Simulation summary

## missing As atom with added F near the Al2O3-on-Ga-terminated-GaAs(001) interface, 1.7 Å into the GaAs from interface 1, the upper cation-terminated (001) face of GaAs against Al2O3
HSE06 results
remark: one site in one model; the defect moves or rebonds away from this site; includes a wider rearrangement of the stack; its depth differs with its charge; not checked against measurements
binding energy (positive if bound) relative to interstitial F 8.4 Å into the GaAs (Fermi level at the CBM of GaAs): 1.43 eV